Computed values

At the r2SCAN+rVV10 level, Sr4Ni3P [Pmm2] (lattice parameters set to Sr4Pt3P values) shows a density of states N(E) averaged over approximately E_F ± 0.2 eV of 0.531 states/eV per atom.